Calculated properties

1. MgZnO2 in Pmc2_1, interstitial Ta atom, ordered alloy, under the most favorable growth conditions for the defect, Δμ_Ta = -3.13 eV relative to the elemental phase: r2SCAN with HSE06 band edges (remark: a lower state may be missing; the host itself is unstable; the chemical potentials are unsure; not checked against measurements) formation energy with Fermi level at valence band top (charge +1) 4.64 eV
2. tungsten hemicarbide in P-31m, interstitial N atom, another low-energy configuration, substitutional N on the C sublattice with the ejected C left off-lattice, N with 6 W and 1 C neighbors and 0.23 Å from the closest C site of the perfect crystal: DFT (r2SCAN) Bader charge of N -1.59 e, Bader volume of N 8.6 Å³
3. ferroelectric orthorhombic hafnium(IV) oxide, complex of a Mg-for-Hf substitution and a Mg-for-Hf substitution, charge -1, spin 1/2, about C1 symmetry, nucleus: Hf with 7 O at 2.04 to 2.30 Å, 2.3 Å from the atom with the most spin: hybrid DFT (HSE06) (remark: this charge is never the stable one; the electron may be partly the host's own) net spin on the atom (in its Voronoi cell) -0.005 electrons, net d spin on the atom (in its PAW sphere) -0.005 electrons
4. H-terminated Ge(100)-(2×1), one H per dimer atom, etch step (*Ge)2GeBr2 + Br(g) → (*Ge)GeBr3 + *Ge• (Br• breaking the Ge-Ge back bond; once the site has reacted with 1 HBr), surface unit cell of 1.28 nm²: r2SCAN+rVV10 (remark: its electronic state is in doubt; the saddle covers only part of the step) Ge-Br distance at the transition state (a bond that the reaction forms) 3.17 Å, Ge-Ge distance at the transition state (a bond that the reaction breaks) 2.49 Å, lower bound on the transition state's imaginary frequency 39 cm-1
5. gallium monoarsenide, complex of a C-for-As substitution and a Se-for-As substitution, charge 0, atom: C with 4 Ga at 2.02 to 2.06 Å, part of the defect: PBEsol ΔSCF on r2SCAN geometries (remark: such values missed their lab check; one k-point can split like atoms by about 0.3 eV) core-level C 1s binding-energy shift (relative to C on As's site at charge -1) 0.27 eV
6. tetragonal BaTiO3 in P4mm, interstitial Mn: DFT (r2SCAN) (remark: the perfect host is probably unstable at 0 K) distance from the Mn atom to its nearest neighbour, O (charge +2) 1.89 Å
7. amorphous In-Ga-Zn oxide (In:Ga:Zn = 10:1:1), hydroxyl's O at an O vacancy holding two H (charge +2): r2SCAN ΔSCF (remark: a learned potential made the glass; without the cell's charged background, about 0.2 eV higher per unit of positive charge; some sites include a lasting rearrangement of the glass) core-level O 1s binding-energy shift (relative to its element's mean in the defect-free film, mean over 7 sites) 1.57 eV, core-level O 1s binding-energy shift (relative to its element's mean in the defect-free film, lowest of 7 sites) 1.18 eV, core-level O 1s binding-energy shift (relative to its element's mean in the defect-free film, highest of 7 sites) 1.84 eV
8. bare RuAl(110), ordered monolayer of the thiol C11H24OS (R-SH → RS* + ½ H2, R = 11-hydroxyundecyl), 5.32 molecules per nm², 2 per cell: rev-vdW-DF2 (remark: not checked against measurements; r2SCAN+rVV10's magnetism here may be an artefact) reaction energy per molecule (from the uncoated surface and the gas, negative if favourable) -3.04 eV, reaction energy per area (from the uncoated surface and the gas, negative if favourable) -16.2 eV/nm², work function of the uncoated surface 4.94 eV
9. isolated Mn adatom on Cu(110): r2SCAN+rVV10 (remark: this method missed its lab check on barriers) hopping diffusion barrier in the easiest direction 0.140 eV, hopping diffusion barrier in the second easiest direction 1.063 eV, barrier for exchange with a surface atom 0.248 eV
10. wurtzite AlN in P63mc, Si on Al's site next to a vacancy of Al, charge 0, spin 1, about C1 symmetry, nucleus: N with 3 Al at 1.86 to 1.89 Å, 3.51 Å from the atom with the most spin: hybrid DFT (HSE06) isotropic ¹⁴N hyperfine coupling a 14.9 MHz, axial ¹⁴N hyperfine coupling b (A∥ = a + 2b) 18.2 MHz, quadrupole coupling eQVzz/h of ¹⁴N 5.33 MHz, field-gradient asymmetry η 0.02, net spin on the atom (in its Voronoi cell) 0.804 electrons, net s spin on the atom (in its PAW sphere) 0.021 electrons
11. niobium diboride in P6/mmm, Al_i diffusion: PBEsol on r2SCAN geometries (remark: not checked against measurements) migration barrier (within the (001) plane) 3.45 eV, upper bound on the migration barrier (in all three dimensions) 3.75 eV, solution energy at the highest saddle (against bulk Al) 11.66 eV, energy of the true interstitial above the lowest form, where it takes a host atom's site 3.53 eV, migration barrier as a true interstitial, never resting on a host atom's site -0.08 eV
12. α-aluminum(III) oxide, complex of a Mg-for-Al substitution and an interstitial H atom, spin magnetic moments of 0 and 1 μB in charge states 0 and -1, respectively, metastable in charge state 0: hybrid DFT (HSE06) (remark: one charge is never the lowest (negative U); one vibration describes it poorly; from an extrapolated curve; such barriers missed their lab check, and real ones can be far lower) classical capture barrier from the configuration-coordinate curves (electron capture at charge 0) 0.66 eV, Marcus capture barrier (electron capture at charge 0) 0.38 eV
13. In-Ga-Zn oxide (amorphous, 2:1:1 metal atomic ratio), Ga atom (bonded to 5 O; 2.42 Å from the defect) at an O vacancy (charge +2; the missing O was bonded to 2 In, 1 Ga and 1 Zn; nearest metals In at 2.1 Å, Ga at 2.4 Å, In at 2.7 Å, Zn at 2.7 Å and In at 3.5 Å): LAK on r2SCAN geometries (remark: such values missed their lab check; a learned potential made the glass) quadrupole coupling C_Q of ⁷¹Ga -20.6 MHz
14. am-InGaZnO4 with a surface OH concentration of 6.9 per nm², O atom (in ClH2OSi; bonded to H and Si; donating an H bond to O) of the adsorbed product of the step O-SiHCl2* + H2O → O-SiHCl(OH)* + HCl (earlier: SiHCl3 binds at O-H and loses Cl as HCl), surface coverage 0.86 nm⁻²: r2SCAN on r2SCAN+rVV10 geometries (remark: one small patch, and a learned potential made the glass; the surface is metastable, as it has a lower form; the product may have lower forms) Bader charge of O (ground state) -1.50 e, Bader charge of O (with the core hole, counting its charge) -0.85 e, adsorbate's gain of Bader electrons with the core hole (which overstates the charge transfer) 0.17
15. β-Si3N4(0001) bearing 6.0 NH2 groups and 6.0 NH groups per nm², reaction N-H* + Mn(EtCp)2 → N-Mn(EtCp)* + EtCpH (first ligand exchange), surface cell area 1.50 nm²: rev-vdW-DF2//r2SCAN+rVV10 (remark: not checked against measurements) desorption energy of the gaseous product 0.21 eV
16. In-Ga-Zn oxide (amorphous, 1:4:1 metal atomic ratio), Zn atom (bonded to 4 O and 1 H; to 4 O without the defect; 1.86 Å from the defect) at interstitial H (charge -1; as H on metal; nearest metals Ga at 1.7 Å, Zn at 1.9 Å, Zn at 2.6 Å, Ga at 3.1 Å and Ga at 3.3 Å): HSE06 on r2SCAN geometries (remark: such values missed their lab check; a learned potential made the glass; usually not the lowest form at this charge) quadrupole coupling C_Q of ⁶⁷Zn -21.7 MHz
17. amorphous In-Ga oxide (In:Ga = 2:1), O atom (bonded to 1 In and 2 Ga; to 2 In and 2 Ga without the defect; 2.90 Å from the defect) at an O vacancy (charge +2; the missing O was bonded to 2 In and 1 Ga; nearest metals In at 2.2 Å, In at 2.2 Å, Ga at 2.9 Å, In at 3.1 Å and Ga at 3.2 Å): DFT (r2SCAN) (remark: not checked against measurements; a learned potential made the glass; without the cell's charged background, about 0.2 eV higher per unit of positive charge; with the core hole its sign may differ) initial-state O 1s binding-energy shift (relative to its element's mean in the defect-free film) 0.51 eV, initial-state O 1s binding-energy shift (relative to the same atom without the defect) 0.11 eV
18. a-Ga-Zn-O (cation ratio Ga:Zn = 5:1), O atom (neighbours Ga at 1.85 Å (which has 4 O), Ga at 1.88 Å (4 O), Ga at 1.93 Å (4 O); 2.43 Å from the defect) at an O vacancy (charge +2; the missing O was bonded to 3 Ga; nearest metals Ga at 2.0 Å, Ga at 2.1 Å, Ga at 2.7 Å, Ga at 2.7 Å and Zn at 3.2 Å): HSE06 ΔSCF on r2SCAN geometries (remark: not checked against measurements; a learned potential made the glass; without the cell's charged background, about 0.2 eV higher per unit of positive charge) core-level O 1s binding-energy shift (relative to its element's mean in the defect-free film) 0.92 eV
19. the reaction MoH2(EtCp)2* → MoH(EtCp)2* + H* on Mo(110) precovered with 1.7 (EtCp) per nm², 1.75 nm² cell: rev-vdW-DF2 Mo-H distance in the transition state (breaking bond) 2.44 Å, magnitude of the transition state's imaginary frequency (rigid slab) 281 cm-1, net Bader charge on the adsorbate in the transition state -1.85 e, zero-point correction to the forward barrier -0.05 eV
20. cobalt metal in P6_3/mmc, [-12-10]-oriented step edge, as found on vicinal surfaces inclined toward (0001), on the (10-11) face, (20-23) vicinal slab, no reconstruction, step height 1 layer, terrace width 10.0 Å, short first interlayer spacing on the terrace, lowest-energy step-edge termination (PBEsol), minimum coordination number 7 at Co, evaluated at the Co site of coordination number 9 within 2.92 Å: DFT (PBEsol) outward displacement from the bulk site (normal to the vicinal surface) -0.02 Å, mean change in its bond lengths from the bulk -0.5 %, centre of its occupied d states (relative to the Fermi level) -2.01 eV, atomic magnetic moment 1.69 μB
21. In-Ga-Zn oxide (amorphous, 1:3:6 metal atomic ratio), O atom (bonded to 1 Ga and 3 Zn; 3.65 Å from the defect) at interstitial H (charge -1; as a hydroxyl; nearest metals Zn at 2.4 Å, Zn at 2.4 Å, Ga at 2.6 Å, In at 2.7 Å and Ga at 3.0 Å): DFT (r2SCAN) (remark: not checked against measurements; a learned potential made the glass; metals trap two of the electrons, and in HSE06 such forms are almost never as stable as charge +1; includes a lasting rearrangement of the glass; without the cell's charged background, about 0.2 eV higher per unit of positive charge; with the core hole its sign may differ) initial-state O 1s binding-energy shift (relative to its element's mean in the defect-free film) 0.59 eV, initial-state O 1s binding-energy shift (relative to the same atom without the defect) -0.14 eV
22. CH3CH2I(a) → CH2CH2I(a) + H(a) on Ru(0001) precovered with 1.3 hexafluoroacetylacetonato ligands/nm², 1.59 nm² cell, hfac: hexafluoroacetylacetonate: r2SCAN+rVV10//rev-vdW-DF2 (remark: the same calculation in rev-vdW-DF2 missed its lab check on clean surfaces' barriers; a reactant or product has no intact minimum; the clean surface's cell may differ in width; the clean surface's value is doubtful; further bonds break past the saddle) energy of the transition state less that on the clean surface, both relative to the gas -0.11 eV
23. gas-phase dissociative ionization e⁻ + YCl2(SMe) → YCl2 + SMe⁺ (rearranged) + 2 e⁻: PBE0-D3(BJ)//ωB97X-D3(BJ) (remark: not checked against measurements) thermochemical threshold energy at 0 K 11.69 eV
24. rutile GeO2 (P42/mnm) doped with H on 1.04% of the O sites (7.5×10²⁰ cm⁻³), regularly spaced neutral dopants, constrained to the pristine r2SCAN cell, no SO coupling: TASK on r2SCAN geometries (remark: not checked against measurements) Fermi level above the conduction band edge (undoped host with as many electrons in jellium) 0.836 eV
25. elemental silicon, complex of C at a substitutional site and an interstitial F atom, spin magnetic moments of 1 and 0 μB in charge states 0 and -1, respectively, metastable in charge state -1: hybrid DFT (HSE06) (remark: one charge is never the lowest (negative U); one charge would lose its carrier to a band; such barriers missed their lab check, and real ones can be far lower) classical capture barrier from the configuration-coordinate curves (electron capture at charge 0) 0.11 eV
26. V_O+Cl near the SiO2/Si0.75Ge0.25(001) interface, with the Si0.75Ge0.25 strained to Si, in the Si0.75Ge0.25, 0.3 Å away from interface 1: hybrid DFT (HSE06) (remark: one site in one model; shallow levels aren't counted) stable charge with the Fermi level at the VBM of Si0.75Ge0.25 1 e, stable charge with the Fermi level at the CBM of Si0.75Ge0.25 -1 e
27. Ga7AlAs8 in F-43m, Si-for-Al substitution, ordered alloy, chemical potentials referenced to the elemental phases: hybrid DFT (HSE06) (remark: not checked against measurements) formation energy with Fermi level in mid gap 1.26 eV, most stable charge with Fermi level in mid gap 1 e, formation energy with Fermi level at valence band top (charge +1) 0.52 eV
28. amorphous In-Ga-Zn oxide (In:Ga:Zn = 1:3:2), Ga atom (bonded to 4 O at 1.80 to 1.93 Å), defect-free, quenched sample 6: DFT (r2SCAN) (remark: such values missed their lab check; a learned potential made the glass) quadrupole coupling C_Q of ⁷¹Ga -20.2 MHz, field-gradient asymmetry η 0.54
29. prereaction complex for gas-phase formation of TaBrF4 and HBr from TaBr2F3 and HF by protonolysis, calculated as a singlet: r2SCAN-D4//ωB97X-D3(BJ) (remark: not checked against measurements) enthalpy at 298 K relative to the separated reactants -38.0 kJ/mol
30. intermediate of the gas-phase protolysis Ru(CH3)Cp(CO)2 + CH3CH2OH → Ru(CH3CH2O)Cp(CO)2 + CH4, singlet, in which the incoming O or N is bound to a CO's carbon, off the path: r2SCAN-D4//ωB97X-D3(BJ) (remark: not checked against measurements) enthalpy at 298 K relative to the separated reactants 48.8 kJ/mol
31. a-Ga2O3, O atom (bonded to 3 Ga; to 4 Ga without the defect; 2.42 Å from the defect) at an O vacancy (charge +2; the missing O was bonded to 3 Ga; nearest metals Ga at 1.9 Å, Ga at 1.9 Å, Ga at 2.0 Å, Ga at 3.1 Å and Ga at 3.2 Å): DFT (r2SCAN) (remark: such values missed their lab check; a learned potential made the glass) quadrupole coupling C_Q of ¹⁷O 2.88 MHz, field-gradient asymmetry η 0.73
32. cleavage of the Si–C bond in Si(OH)F2-CH3, a molecular model of low-k organosilicate glass, by aqueous HF + H3O⁺, 3 extra explicit H2O, [preassociated etchant] = 1 M, associative mechanism: LC-ωPBE-D3(BJ)/SMD//B3LYP-D4 (remark: this method missed its lab check) Gibbs energy of the reactant complex relative to the separated reactants (25 °C) 27.6 kJ/mol, Gibbs energy of the first transition state relative to the separated reactants (Si-F forms and H transfer, 25 °C) 54.5 kJ/mol, Gibbs energy of the intermediate relative to the separated reactants (adduct, 25 °C) 48.0 kJ/mol, Gibbs energy of the second transition state relative to the separated reactants (Si-O forms, Si-C breaks and H transfer, 25 °C) 153.3 kJ/mol, Gibbs energy of the product complex relative to the separated reactants (25 °C) -53.8 kJ/mol